Computed values

r2SCAN+rVV10 run on Cu (111), bare, reaction ethanedithiol → C2H5S2* + H* (by S-H scission; ethanedithiol = 1,2-ethanedithiol), 0.88 nm² supercell finished: Bader partial charge on the reacting Cu atom in the transition-state structure = 0.14 e, Bader partial charge on the reacting S atom in the transition-state structure = -0.25 e, Bader partial charge on the reacting H atom in the transition-state structure = -0.06 e